DFT results

Task: estimate the r2SCAN meta-GGA result for monoclinic ordered MgIn$_{0.5}$Al$_{0.5}$F$_{4}$ (space group C2/m).
Answer: zz component of the Mg electric-field-gradient tensor in its principal axis system -1.33 ×10²¹ V/m², asymmetry parameter of the electric field gradient at Mg 0.15, Mg quadrupolar coupling constant C$_{Q}$ (absolute value) 6.38 MHz, highest ν$_{NQR}$(Mg) 1.91 MHz, zz component of the In electric-field-gradient tensor in its principal axis system -5.28 ×10²¹ V/m² and asymmetry parameter of the electric field gradient at In 0.07

Task: estimate the HSE06 hybrid DFT result for SrTcTeO6 (space group P312).
Answer: theoretical minimum direct band gap 3.10 eV

Q: What does r2SCAN meta-GGA give for orthorhombic Y$_{3}$Ni$_{2}$Si$_{2}$ (space group Immm)?
A: The reflectance at 450 nm is 38 %, the reflectance at 550 nm is 51 %, the reflectance at 633 nm is 54 % and the reflectance at 650 nm is 55 %.

Task: estimate the r2SCAN meta-GGA result for hexagonal Mg$_{3}$In$_{5}$Ga$_{3}$ (space group P$\bar{6}$2m).
Answer: Ga quadrupolar coupling constant C$_{Q}$ (absolute value) 21.4 MHz and highest ν$_{NQR}$(Ga) 11.3 MHz

Q: What does r²SCAN+U give for NiRhF6 (space group Fm-3m)?
A: The cell volume per atom is 14.8 Å^3/atom.

Q: What does r²SCAN+U give for tetragonal GaGeMoO$_{6}$ (space group P4$_{2}$nm)?
A: The conduction-band effective mass is 2.60 mₑ.

Q: What does r2SCAN meta-GGA give for tetragonal Mg$_{3}$CuAu$_{12}$ (space group P4/mmm)?
A: The ε″ (interband, 0.5 eV) is 86, the ε″ (interband, 0.75 eV) is 31, the ε″ (interband, 1 eV) is 13, the ε″ (interband, 1.25 eV) is 6.9, the ε″ (interband, 1.5 eV) is 4.7 and the ε″ (interband, 2 eV) is 4.2.

Task: estimate the r²SCAN+U result for β-NiUO$_{4}$.
Answer: shear elastic modulus 63.7 GPa, tensile modulus 163 GPa, ν 0.28, ρ 8.24 g cm⁻³, bulk modulus under hydrostatic loading 120 GPa and universal elastic anisotropy (A$_{U}$) 2.2

Task: estimate the r2SCAN meta-GGA result for hexagonal BaSr$_{2}$Ga$_{2}$Al$_{3}$ (space group P6$_{3}$/mmc) (remark: metallic, and in good metals electrons carry most of the heat).
Answer: bulk/shear modulus ratio 1.38, longitudinal wave speed c$_{L}$ 4.52 km/s, transverse sound velocity 2.74 km/s, mean sound velocity v$_{m}$ 3.03 km/s, Debye temperature T$_{D}$ 304 K and amorphous limit of the lattice thermal conductivity 0.63 W m⁻¹ K⁻¹

Q: What does HSE06 hybrid DFT give for Tl2PbMgO6 (space group R3)?
A: The theoretical E$_{g}$ is 1.29 eV.

Task: estimate the r2SCAN meta-GGA result for orthorhombic ScMgRhIn$_{3}$ (space group Pmma).
Answer: wavelength of the reflectance dip 410 nm and reflectivity at the bottom of the spectral dip 54 %

Task: estimate the r²SCAN+rVV10 result for monoclinic C$_{7}$H$_{6}$ClNO$_{3}$S (space group P2$_{1}$/c).
Answer: formation energy relative to the convex hull 473 meV atom⁻¹, E$_{coh}$ per atom 4.65 eV per atom and ρ 1.74 g cm⁻³

Q: What does r2SCAN meta-GGA give for orthorhombic Tl$_{3}$FeO$_{6}$ (space group Cmc2$_{1}$)?
A: The cell volume per atom is 13.7 Å^3/atom.

Task: estimate the HSE06 hybrid DFT result for Tl₂VHCl₆ (space group P2₁/c).
Answer: theoretical minimum direct band gap 2.57 eV and theoretical band gap including spin-orbit coupling 2.51 eV

Task: estimate the r2SCAN meta-GGA result for tetragonal K$_{3}$MoH$_{8}$ (space group I$\bar{4}$2m).
Answer: m$_{h}$ (∥ ab) 44 mₑ and effective hole mass along the crystallographic c axis 26 mₑ

Q: What does r²SCAN+rVV10 give for monoclinic AgNpBr$_{5}$ (space group C2/c)?
A: The electron DOS effective mass is 13 mₑ, the conduction-band effective DOS at room temperature is 1.2e+21 per cm³, the spacing of the two lowest conduction bands in the spin channel of the CBM is 0.01 eV, the valence-band hole effective mass is 5.4 mₑ, the m$_{dh}$* is 5.5 mₑ and the hole effective density of states (Nv) at room temperature is 3.2e+20 per cm³.

Task: estimate the HSE06 hybrid DFT result for orthorhombic C$_{13}$H$_{8}$Br$_{2}$O (space group Ccc2).
Answer: theoretical minimum direct band gap 3.84 eV and theoretical band gap including spin-orbit coupling 3.78 eV

Q: What does r2SCAN meta-GGA give for orthorhombic Zr$_{3}$CuO (space group Cmcm)?
A: The ε$_{1}$ at 633 nm is -1.2 and the ε$_{2}$ at 633 nm is 23.

Q: What does r2SCAN meta-GGA give for tetragonal Nb$_{2}$RhPt (space group P4/mmm)?
A: The ΔH$_{f}$ is -0.61 eV per atom.

Q: What does r2SCAN meta-GGA give for rhombohedral NdRhH$_{6}$ (space group R$\bar{3}$m)?
A: The cell volume per atom is 8.8 Å^3/atom.

Q: What does r²SCAN+rVV10 shifted to the HSE06 gap give for orthorhombic CaYAgTe$_{2}$Se (space group Cmcm)?
A: The theoretical absorption edge offset above E$_{g}$ is 0.51 eV, the photon energy hν at the 10 per micron onset of direct absorption is 2.77 eV, the direct contribution to the absorption coefficient at 589 nm is 2.6 per μm and the theoretical maximum power conversion efficiency of a 0.5 μm thick solar cell from direct absorption is 16.5 %.

Q: What does r²SCAN+U give for rhombohedral SrCo(PO$_{4}$)$_{2}$ (space group R$\bar{3}$)?
A: The magnetization M is 0.00 μB per atom.

Task: estimate the r2SCAN meta-GGA result for cubic ordered BaMg$_{0.5}$Zn$_{0.5}$ (space group Fm$\bar{3}$m).
Answer: ε″ (interband, 0.5 eV) 32, ε″ (interband, 0.75 eV) 32, ε″ (interband, 1 eV) 24, ε″ (interband, 1.25 eV) 12, ε″ (interband, 1.5 eV) 9.0 and ε″ (interband, 2 eV) 14

Task: estimate the r2SCAN meta-GGA result for monoclinic BaMoN$_{3}$ (space group C2/m).
Answer: formation energy relative to the convex hull 68 meV atom⁻¹, E$_{coh}$ per atom 5.12 eV per atom and ρ 5.45 g cm⁻³

Q: What does r2SCAN meta-GGA give for Ni6SnSb (space group Pmm2)?
A: The ε$_{1}$ at 633 nm is -5.6 and the ε$_{2}$ at 633 nm is 14.

Q: What does r²SCAN+rVV10 shifted to the HSE06 gap give for NaGdSe2 (space group R-3m)?
A: The theoretical absorption edge offset above E$_{g}$ is 0.39 eV, the photon energy hν at the 10 per micron onset of direct absorption is 3.47 eV, the direct contribution to the absorption coefficient at 589 nm is 0.00 per μm and the theoretical maximum power conversion efficiency of a 0.5 μm thick solar cell from direct absorption is 5.3 %.

Task: estimate the r²SCAN+rVV10 result for NaTlCl4 (space group I41/a).
Answer: formation energy relative to the convex hull 10 meV atom⁻¹, E$_{coh}$ per atom 2.79 eV per atom, ρ 3.95 g cm⁻³ and formation energy per atom including spin-orbit coupling -1.321 eV per atom

Q: What does r2SCAN meta-GGA give for tetragonal TiTaMnRh (space group P4mm)?
A: The stiffness coefficient c$_{11}$ is 303 GPa, the stiffness coefficient c$_{12}$ is 153 GPa, the stiffness coefficient c$_{13}$ is 200 GPa, the stiffness coefficient c$_{33}$ is 312 GPa, the stiffness coefficient c$_{44}$ is 81.3 GPa and the stiffness coefficient c$_{66}$ is 78.1 GPa.

Q: What does HSE06 hybrid DFT give for MnPtSbO6 (space group Pc)?
A: The largest magnitude of the magnetisation integrated over one Mn-centred atomic sphere is 3.34 μB.

Q: What does r2SCAN meta-GGA give for orthorhombic Y$_{2}$RuAuGa$_{4}$ (space group Amm2)?
A: The reflectance at 450 nm is 50 %, the reflectance at 550 nm is 52 %, the reflectance at 633 nm is 52 % and the reflectance at 650 nm is 51 %.

Task: estimate the r²SCAN+rVV10 result for triclinic C$_{10}$H$_{12}$Br$_{2}$CuN$_{4}$O$_{2}$ (space group P$\bar{1}$).
Answer: mean atoms-in-molecules (AIM) basin volume for Cu 11.8 Å3, mean atoms-in-molecules (AIM) basin volume for C 8.8 Å3, mean atoms-in-molecules (AIM) basin volume for O 13.6 Å3, mean atoms-in-molecules (AIM) basin volume for N 13.9 Å3, mean atoms-in-molecules (AIM) basin volume for H 5.9 Å3 and mean atoms-in-molecules (AIM) basin volume for Br 34.6 Å3

Q: What does r2SCAN meta-GGA give for La2Ru3Sn5 (space group Ibam)?
A: The resistivity–mean free path product along the worst axis is 137 ×10⁻¹⁶ Ω m².